Simulation summary

Task: estimate the r²SCAN result for an O atom (bonded to 2 In and 1 Zn; 2.97 Å from the defect) at an O vacancy (charge 0; the missing O was bonded to 1 Ga and 3 Zn; nearest metals Zn at 1.7 Å, Zn at 1.8 Å, Ga at 1.8 Å, Zn at 2.6 Å and In at 3.4 Å) in InGaZnO₄ in the amorphous phase (remark: such values missed their lab check; a learned potential made the glass).
Answer: ¹⁷O C_Q 5.62 MHz and electric field gradient asymmetry parameter 0.41